DFT results

## cubic perovskite CsPbF₃, [001] axis strained uniaxially by +1.5%
DFT-r2SCAN results
mean electron effective mass: 0.45 electron masses